First-principles data

With PBEsol, we obtain for the (010) surface of InAlGa2P4 (Cm) (5.9 Å film) (remark: doubtful: it includes the strain energy of another functional's geometry) a γ$_{surf}$ of 0.79 J/m².
With PBE, we obtain for the (0001) surface of 4H-Ag (P63/mmc) (7.2 Å film) a γ$_{surf}$ of 0.72 J/m². In the lab, Ag (Fm-3m) shows a mean surface energy of 1.1 J/m² (at the melting point).
With PET-OMat-S+D3(BJ) (machine-learned potential), we obtain for the rhombohedral CdHgSSe (11-20) surface (R3m, #160) (thickness t = 6.4 Å) a γ$_{surf}$ of 0.43 J/m².
Calculations on the monoclinic GeSiTi (001) surface (C2/c, #15) (thickness t = 10.9 Å) with PBE yield a γ$_{surf}$ of 1.66 J/m².
With PBEsol, we obtain for the orthorhombic AgBiS (010) surface (Pnma, #62) (thickness t = 8.8 Å) (remark: doubtful: it includes the strain energy of another functional's geometry) a γ$_{surf}$ of 0.36 J/m².
With LDA, we obtain for the triclinic Al$_{5}$Cu$_{2}$ (010) surface (P-1, #2) (thickness t = 5.7 Å) a γ$_{surf}$ of 1.14 J/m².
With WC, we obtain for the trigonal Te (0001) surface (P3$_{1}$21, #152) (thickness t = 9.9 Å) (remark: doubtful: it includes the strain energy of another functional's geometry) a γ$_{surf}$ of 0.48 J/m².
With r2SCAN, we obtain for the (100) surface of LuNi2B2C (I4/mmm) (6.8 Å film) (remark: doubtful: it includes the strain energy of another functional's geometry) a γ$_{surf}$ of 2.50 J/m².
With PET-MAD-S 1.6 (machine-learned potential), we obtain for the monoclinic Cu$_{2}$S$_{3}$Sn (010) surface (thickness t = 17.1 Å) a γ$_{surf}$ of 0.50 J/m².
Calculations on the (001) surface of gamma-TiCu (P4/nmm) (11.7 Å film) with PBE (remark: doubtful: it includes the strain energy of another functional's geometry) yield a γ$_{surf}$ of 2.50 J/m².
With PET-OMat-S (machine-learned potential), we obtain for the orthorhombic NbO$_{4}$Ti (100) surface (Cmmm, #65) (thickness t = 13.2 Å) a γ$_{surf}$ of 0.50 J/m².
Calculations on the hexagonal Cu$_{3}$Sn (0001) surface (P6$_{3}$/mmc, #194) (thickness t = 4.2 Å) with PBEsol yield a γ$_{surf}$ of 1.14 J/m².